Simulation summary

PBEsol run on HfTi4C2N3 [C2/m] finished: mean density of states in a window of roughly ±0.2 eV centred on E_F = 0.324 states/eV per atom, G_Hill = 198.9 GPa, Young's modulus (Voigt–Reuss–Hill average) = 481.7 GPa, ν_VRH = 0.211, polycrystalline P-wave velocity = 8.672 km s⁻¹, transverse elastic wave velocity in the polycrystal = 5.247 km s⁻¹
LDA run on CuSbS2 [C2/c] finished: mean density of states in a window of roughly ±0.2 eV centred on E_F = 0.245 states/eV per atom
vdW-DF3-opt1 run on CaIn2Ir4Ge4, (001) film, about 13 Å thick (on the ordered crystal's own axes) finished: mean density of states in a window of roughly ±0.2 eV centred on E_F = 0.430 states/eV per atom
HSE06 run on (010) In2Au2Sn surface [P21/m], thickness t = 9.4 Å (remark: doubtful) finished: mean density of states in a window of roughly ±0.2 eV centred on E_F = 0.425 states/eV per atom